Calculated properties

| formula | space group | system | theory | remark | result | expt. |
|---|---|---|---|---|---|---|
| Sn7Si5 | P3m1 | (0001) biaxial strain, ε = -3% | DFT-PBEsol | doubtful | energy relative to the unstrained structure 17.17 meV atom⁻¹ | - |
| NiPtCo6Fe6 | P4mm | at a pressure of 4 GPa | EAM (force field) | - | atomic volume 11.2 Å3/atom | - |
| TiCaB4C4 | P4/m | - | DFT (LDA) | - | D(E) averaged from about 0.2 eV below to about 0.2 eV above E_F 0.136 states/eV per atom | - |
| Zr2PbBaO6 | P4/mmm | -4.5% strain applied along the [110] axis | DFT (LDA) | - | m_e* 0.44 m0 | - |
| SnSr2O4 | I4/mmm | in the Sr2TiO4 lattice | DFT-PBEsol | - | static dielectric constant ε_0 16.6 | - |
| Li2SbNbO6 | R-3 | - | DFT (LDA) | - | E_form -2.46 eV/atom | - |
| IrPt | R-3m | +3% biaxial strain in the (10-10) plane, other dimensions held | DFT-PBEsol | without LO-TO splitting | highest optical phonon frequency at Γ 166 cm^-1 | - |
| rutile SnO2 | - | +2% [001] uniaxial strain, lateral dimensions fixed | DFT-PBEsol | without LO-TO splitting | highest optical phonon frequency at Γ 712 cm^-1 | unstrained SnO2 (rutile, P42/mnm): highest zone-centre phonon = 777 cm⁻¹ (single crystal, B2g mode) |
| GdCl3 | P63/m | - | DFT-PBEsol | doubtful | direction-averaged hole mass m_h (harmonic mean) 1.012 m0 | - |
| Hf4ZrCN4 | R3m | - | PET-MAD-S 1.6 (machine-learned potential) | - | atomic volume 11.9 Å3/atom | - |
| MoS2 | - | atomically thin sheet | WC | - | direction-averaged hole mass m_h (harmonic mean) 0.566 m0 | - |
| MgMn4S6 | R-3 | - | DFT-PBE | - | D(E) averaged from about 0.4 eV below to about 0.4 eV above E_F 0.523 states/eV per atom; spin polarization near the Fermi level -3.93 %; largest atomic spin magnetic moment 3.208 μB | - |
| FeRuBi2O6 | R3 | - | AM05 | - | atomic volume 12.2 Å3/atom | - |
| ordered Mg0.75Zn0.25O | P4/mmm | - | DFT-PBEsol | - | calculated density 4.443 g/cm3; avg. NN distance r_NN 2.103 Å; unit cell dimension a 2.991 Å; cell parameter along the c axis 8.449 Å; minimum nearest-neighbour distance for Zn 2.115 Å | - |
| GaYCaO4 | I4mm | - | DFT-PBEsol | - | calculated VBM–CBM gap 3.73 eV | - |
| WHfCSi | R3m | -2% strain applied along the [1-100] axis | DFT-PBEsol | - | unit cell dimension a 3.146 Å; cell parameter along the c axis 19.24 Å; calculated density 12.02 g/cm3; avg. NN distance r_NN 2.262 Å; shortest Si nearest-neighbour distance 2.603 Å; first-shell Si bond distance (max.) 2.849 Å | - |